According to DFT-r2SCAN, a B-for-Co substitution (B_Co) in CoO₂Pd delafossite (1 in 7) has a density of states within about 0.4 eV of the Fermi level of 0.200 states/eV per atom.
At the DFT (LDA) level, a neutral native Nb interstitial (Nbᵢ) in Sr₃Nb₂O₇ (strontium niobium oxide) in I4/mmm (24-atom cell) shows a density of states within about 0.4 eV of the Fermi level of 0.464 states/eV per atom.
At the DFT-HSE06 level, an As-for-Sb substitution (As_Sb) in Hf₃Zr₃AuSb₂ (hafnium zirconium gold antimonide) in P31m (1 in 6) shows a density of states within about 0.4 eV of the Fermi level of 0.451 states/eV per atom.
At the DFT-r2SCAN level, In substituting for Bi in a sheet of Pd5BiSe2 (1 in 4) shows a density of states within about 0.4 eV of the Fermi level of 0.541 states/eV per atom.
According to DFT-r2SCAN, the Fe-Ni-Cu compound Fe₂Ni₉Cu in P4/mmm has a density of states within about 0.4 eV of the Fermi level of 0.696 states/eV per atom, a spin polarisation near the Fermi level of -60.23 % and a largest spin moment on one atom of 3.095 μB.
According to DFT-r2SCAN, the Fe-Ni-Al compound Fe₂NiAl₃ in P4/mmm has a density of states within about 0.4 eV of the Fermi level of 0.691 states/eV per atom, a spin polarisation near the Fermi level of -56.96 % and a largest spin moment on one atom of 0.555 μB.
At the rMS-RPBEl level, beta′-Mg₉Si₅ shows a density of states within about 0.4 eV of the Fermi level of 0.084 states/eV per atom.
According to DFT-r2SCAN, the V-Ni compound V₅Ni in C2/m has a density of states within about 0.4 eV of the Fermi level of 1.149 states/eV per atom.
According to WC, a neutral native Si interstitial (Siᵢ) in ZrNi₅Si (zirconium nickel silicide) in P4/mmm (28-atom cell) has a density of states within about 0.4 eV of the Fermi level of 0.458 states/eV per atom.
According to DFT-PBEsol, TiVSn₂S₈ (titanium vanadium tin sulfide) in C2/m has a density of states within about 0.4 eV of the Fermi level of 0.404 states/eV per atom, a spin polarisation near the Fermi level of 38.36 % and a largest spin moment on one atom of 0.838 μB.
According to DFT-PBEsol, a F-for-C substitution (F_C) (next to 6 W) in C₂N₃Ti₂W₃ in P3m1 (1 in 8) has a density of states within about 0.4 eV of the Fermi level of 0.478 states/eV per atom, a net spin moment of the cell of 0.001 μB and a largest spin moment on one atom of 0.000 μB.
According to DFT-HSE06, a Ga-for-Si substitution (Ga_Si) in CsCl-type CoSi in Pm3̄m (1 in 16) has a density of states within about 0.4 eV of the Fermi level of 0.097 states/eV per atom, a spin polarisation near the Fermi level of 39.77 %, a net spin moment of the cell of 14.95 μB and a largest spin moment on one atom of 1.084 μB.
At the GAM level, an As-for-Ge substitution (As_Ge) in beta-Ge₂Mo (1 in 18) shows a density of states within about 0.4 eV of the Fermi level of 0.247 states/eV per atom.
At the r2SCAN+SOC level, a neutral Sb vacancy (V_Sb) in ordered ZrSb₀.₅As₀.₂₅P₀.₂₅ in P3̄m1 (32-atom cell) shows a density of states within about 0.4 eV of the Fermi level of 0.392 states/eV per atom.
According to DFT-HSE06, a Cd-for-Bi substitution (Cd_Bi) in Rh-Pd-Bi compound RhPdBi₄ in P4/mmm (1 in 16) has a density of states within about 0.4 eV of the Fermi level of 0.408 states/eV per atom.
At the HSE12s level, the Ag-Cu-Al compound Ag₃CuAl₂ in P3m1 shows a density of states within about 0.4 eV of the Fermi level of 0.249 states/eV per atom.